DFT results

1. SiO<sub>2</sub>(101) (α-cristobalite, 4.9 single silanols/nm²), band of the O-H stretch of weakly hydrogen-bonded OH bonded to Si (one mode per cell) at the reacting site before the step O-H* + Si(nPr)Cl3 → O-SiCl3* + C3H8, cell covering 1.6 square nanometres: r2SCAN+rVV10 average length of the bonds undergoing the stretching vibration 0.968 Å, bond-projected interatomic force constant in Cartesian coordinates 47.1 eV/Å², hydrogen-bonded H···O separation 2.30 Å